First-principles data

Within HISS, an As dangling bond (backed by one As, one Ga and one In) with added O near the interface of Al2O3 on As-terminated In0.5Ga0.5As(001) (top interface Al2O3/In0.5Ga0.5As(001) with As termination, no. 1, 0.9 Å on the In0.5Ga0.5As side) (remark: one site in one model; a metastable level in HSE06; a lower structure may be missing; the passivant also bonds to other atoms; the passivant doesn't stay bonded at the defect; the defect moves or rebonds away from this site; the same calculation in HSE06 missed its lab check) is found to have an E(-1/-2) − E_V, with E_V of In0.5Ga0.5As of 0.52 eV.